First-principles data

compound & space group & case & method & remark & result \\
\hline
SnGeSeTe & Cc & (010) surface, 8.4 Å film & DFT-LDA & doubtful: it includes the strain energy of another functional's geometry & surface energy 0.4 J/m² \\
Cu1 Pd6 Zn2 & #69 & (100) surface plane, t$_{film}$ = 8.0 Å & vdW-DF-cx & - & work function 4.9 eV \\
ilmenite-type ZnSnO3 & R-3 & Cd substituting for Sn, 7.14% Cd & r2SCAN meta-GGA & - & net spin moment of the cell 2 μB; largest spin moment on one atom 0.246 μB \\
ZrGe & Pnma & (001) surface, 10.7 Å film & DFT-LDA & - & work function 4.1 eV \\
Au2 Cu4 Pd1 Sn5 & #156 & - & DFT (PBEsol) & - & density of states within about 0.4 eV of the Fermi level 0.410 states/eV per atom \\
BaAlGe & P-6m2 & - & r2SCAN meta-GGA & - & density of states within about 0.4 eV of the Fermi level 0.468 states/eV per atom \\
rutile TiO$_{2}$ & - & substitutional Br impurity at the O site (BrO), 3.12% Br substitution & DFT (PBEsol) & doubtful: the moment doesn't fit the electron count, so bands are partly filled on this k-mesh & net spin moment of the cell 0.786 μB; largest spin moment on one atom 0.088 μB \\
MoN & P31c & Zr substituting for Mo (site 1 of 2), 1 in 16 & HSE06 hybrid DFT & - & density of states within about 0.4 eV of the Fermi level 0.317 states/eV per atom \\